Cs$_{2}$HgCoCl$_{6}$ [I4/mmm] by r2SCAN+rVV10 → magnetic moment per atom 0.00 μB/atom
Li$_{2}$Ni$_{3}$F$_{12}$ [P$\bar{1}$] by r2SCAN (remark: the magnetic order is undecided) → max. atomic moment 1.65 μB, μ$_{0M}$ 0.13 T, energy advantage of parallel spin alignment over the best alternative arrangement 0.0 meV per magnetic atom